Ga₃SiB₂O₈(BO₃) [P1], spin polarization neglected; r²SCAN; calculated energy gap: 4.11 eV
MgAl₂TiO₆ [Pna2₁]; r2SCAN+rVV10; calculated energy gap: 3.86 eV